Task: estimate the PBEsol result for NaC (No. 71).
Answer: energy relative to the I41/acd structure -0.130 meV/atom